(001)-oriented TlCdBr3 surface [Pnma, no. 62], 22.8 Å thin film; SG4; ionization energy 6.1 eV